Computed values

## CePtSi [I4₁md, no. 109], at 1.5 GPa
rVV10+SOC results
computed band gap: 0.0 eV
expt.: CePtSi (I41md) at ambient pressure: band gap 0 eV (a metal, no gap)